Computed values

Pb4Se3Sr2Te3 (C2/m) by HSE06 -> energy relative to the composition-weighted average of SrPb2Te3 and SrPb2Se3 in their P-3m1 forms 22.10 meV per atom